Compound; Space group; Case; Method; Remark; Result
2H-WSe2; P63/mmc; P on Se's site next to interstitial H, 2H polytype, at the measured lattice, charge 0, atom: W with 1 P at 2.38 Å and 5 Se at 2.52 to 2.54 Å, 2.4 Å from the defect; r2SCAN; -; "W Bader charge q (ground state) 1.06 e; Δq_Bader(W) relative to the pristine bulk -0.02 e"
amorphous SiO₂ with 4.1 OH/nm²; -; full inhibitor layer of hexanethiol (bound by HexSH + OH* → C6H13S* + H2O), 1.45 nm² cell, 3.4 molecules per nm²; ωB97M-V//r²SCAN+rVV10; "r2SCAN+rVV10 missed its lab check on layers' densities and losses; one patch of a glass that a learned potential made; the full layer is unfavourable at 200 °C and 100 Pa; the slab has a lower form; this layer may not form"; "mean per-molecule reaction energy (ΔE) 0.15 eV; reaction energy of putting back the most weakly held molecule 0.18 eV"
Cl-for-O substitution in amorphous In-Zn oxide with 2 In to every 1 Zn; -; mean over sites; DD-PBE0; "a learned potential made the glass; not checked against measurements; some sites trap no further electrons; some of its traps are shallow in r2SCAN, and may ionise in a larger cell"; transition level (+1/-1) below Ec -0.80 eV
indium gallium oxide (amorphous, 1 In per 2 Ga); -; "O atom (bonded to 1 In and 2 Ga; 2.91 Å from the defect) at an O vacancy holding two H (charge +2; as one H on metal and a hydroxyl; the missing O was bonded to 4 Ga; nearest metals Ga at 1.8 Å, Ga at 2.0 Å, Ga at 2.2 Å, Ga at 2.2 Å and Ga at 3.3 Å)"; LAK on r²SCAN geometries; "such values missed their lab check; a learned potential made the glass"; oxygen-17 quadrupolar coupling C_Q 5.09 MHz
alpha-Al₂O₃; R-3c; vacant Al site next to C replacing Al, charge +2, spin 2, about C1 symmetry, nucleus: C with 3 O at 1.28 to 1.29 Å, part of the defect, 6.49 Å from the atom with the most spin; DD-PBE0 on HSE06 geometries; the ground state is unsure; "¹³C Fermi contact term a 0.02 MHz; ¹³C anisotropic hyperfine parameter b (A∥ = a + 2b) 0.24 MHz; atomic spin population (Voronoi partitioning) 0.000 electrons"
La2Ni2In; P4/mbm; r2SCAN structure; LAK; -; "G/A (ballistic) across (001) 0.498 ×10¹⁵ S/m²; G/A (ballistic) across (100) 0.412 ×10¹⁵ S/m²; G/A (ballistic) across (110) 0.430 ×10¹⁵ S/m²; G/A (ballistic) across (101) 0.502 ×10¹⁵ S/m²; G/A (ballistic) across (111) 0.502 ×10¹⁵ S/m²"
diamond-cubic Ge; Fd-3m; interstitial Mg, charge +2, no free-carrier scattering; HSE06 (partly with r²SCAN force constants) + T-matrix and Boltzmann transport; the same calculation in r2SCAN missed its lab check on dopants that give free carriers; defect concentration giving ΔκL/κL,0 = −10% at 300 K 3.5e+19 cm⁻³
gas-phase dissociative ionization e⁻ + n-C6H14 → CH3CH2CHCH2CH2CH3⁺ + H + 2 e⁻; -; parent molecule: hexane; CCSD(T)//ωB97X-D3(BJ); -; thermochemical threshold at 0 K 11.18 eV
Sc solute atom at the Σ9 (114) symmetric tilt grain boundary about the [1-10] axis in body-centred cubic Mo; -; one solute atom per 0.84 nm²; RPBE; the same calculation in r2SCAN missed its lab check; lowest segregation energy, referenced to a substitutional site in bulk Mo (negative values favour segregation) -1.31 eV
gas-phase reaction NiI2 + H2 → NiHI + HI; -; -; transition-state theory on ωB97M(2)//PBE0-D3(BJ); "not checked against measurements; the saddle lies below the separated products; oxidative addition wasn't searched"; "log10(k_obs/s⁻¹) under pseudo-first-order conditions, 100 Pa co-reactant, 200 °C -9.2; log10(k_obs/s⁻¹) under pseudo-first-order conditions, 100 Pa co-reactant, 300 °C -6.0; log10(k_obs/s⁻¹) under pseudo-first-order conditions, 100 Pa co-reactant, 400 °C -4.1"
Ta₄N₅; I4/m; r2SCAN structure; LAK; -; "ρ₀λ product along a (constant mean free path approximation) 39.4 ×10⁻¹⁶ Ω m²; ρ₀λ product along c (constant mean free path approximation) 7.20 ×10⁻¹⁶ Ω m²; ρλ product (constant mean free path, from the direction-averaged conductivity) 15.8 ×10⁻¹⁶ Ω m²"
near-interfacial V_O defect with one H atom added, a-HfO₂ on a-InGaZnO₄; -; 0.0 Å into the amorphous HfO2 from interface 1; HISS; "one site in one model; includes a wider rearrangement of the stack; a lower structure may be missing; the passivant doesn't stay bonded at the defect; its depth differs with its charge; not checked against measurements"; passivation energy with respect to molecular H₂ for EF at midgap of amorphous InGaZnO₄ (exothermic < 0) -2.29 eV